amorphous Al$_2$O$_3$ surface with an OH density of 7.2 nm⁻², reaction Ru(tmm)(CO)3 → Ru(tmm)(CO)2* + CO (Ru(tmm)(CO)3 = tricarbonyl(trimethylenemethane)ruthenium) at a full inhibitor layer of butylphosphonic acid (bound by BuPO3H2 + OH* → PC4H10O3* + H2O; 5.4 per nm²), less one molecule per cell,, surface cell area 1.11 nm², p = 10 Pa
functional: transition-state theory on ωB97M-V//r2SCAN+rVV10
remark: not checked against measurements; a structure isn't fully relaxed; from a constrained structure, not a true saddle; one patch of a glass that a learned potential made; other bonds change too; the reference layer relaxed to a lower form; the slab has a lower form; with estimated vibrations
decadic logarithm of the rate coefficient in s⁻¹ for reaction out of the adsorbed state at 250 °C: -47.2

Mg-decorated Σ11 (113)[1$\bar{1}$0] STGB of FCC Ir, occupying Ir lattice sites, 2.72 solutes per nm²
functional: PBEsol + Landauer transport
remark: the same calculation in r2SCAN missed its lab check on pure metals' clean boundaries; may not be converged
excess specific resistance relative to the clean boundary: 0.313 fΩ m²
specific resistance: 0.591 fΩ m²
average reflection probability R: 54.8 %
area-normalised Landauer conductance, G/A: 0.9266 ×10¹⁵ S/m²

ZrOF → ZrF + O (gas phase)
functional: r2SCAN-D4//ωB97X-D3(BJ)
remark: not checked against measurements; a ground state's spin is unsure
bond dissociation energy at 0 K: 7.87 eV

F on O's site in amorphous InGaZnO4, at an O site originally bonded to Ga at 1.86 Å, Zn at 1.97 Å, In at 2.21 Å
functional: DD-PBE0
remark: a learned potential made the glass; not checked against measurements; one site in one model
ΔE$_{rxn}$ of O vacancy filling (½F$_2$ reference, charge 0 → +1, E$_F$ = E$_C$, negative when favored): -4.21 eV
ΔE$_{rxn}$ of O vacancy filling (½F$_2$ reference, charge +2 → +1, E$_F$ = E$_C$, negative when favored): -5.16 eV